{"formula": "CHOH adsorbed on Ru(0001) with an O precoverage of 5.9 nm⁻²", "case": "1.02 nm² cell", "xc": "RPBE//rev-vdW-DF2", "remark": "the same calculation in rev-vdW-DF2 missed its lab check on clean surfaces", "ΔEf (vs. CH4(g), H2O(g), H2(g)) [eV]": 2.09}
{"formula": "interstitial hydrogen near the Al2O3/Si(001) heterointerface", "case": "0.2 Å into the amorphous Al2O3 from interface 1, the upper (001) face of Si against Al2O3, bonded to 1 O at charge +1, bonded to 1 Si at charge -1, Fermi level at the VBM of Si, against H2 molecules", "xc": "hybrid DFT (HSE06)", "remark": "one site in one model; its rebonding leaves an atom further out short of a bond; not checked against measurements", "ΔEf, charge state 0 [eV]": 0.76}